Calculated properties

According to DD-r²SCAN + one-dimensional multiphonon theory with HSE06 coupling, a Zr–vacancy defect pair (ZrHf–VO) in monoclinic HfO2 [P21/c] (O site with 3 Hf ligands, mean bond length 2.08 Å, net spin moment 0 μB when the charge is +2 and 1 μB when it is +1) (remark: from an extrapolated curve; other routes probably dominate; such values missed their lab check badly, and real capture can be far faster) has a direct MPE electron capture cross section at room temperature (initial charge +2) of 2e-19 cm².